When trigonal F₆Mn₂Sr (101̄1) in P3̄1m, No. 162 (10.5 Å slab) is calculated with PET-OMat-S (machine-learned potential), the surface energy σ is 0.4 J m⁻².